{"compound": "half-Heusler yttrium platinum bismuth", "method": "mBJ", "calculated Tran–Blaha modified Becke–Johnson (TB-mBJ) electronic band gap [eV]": 0.00}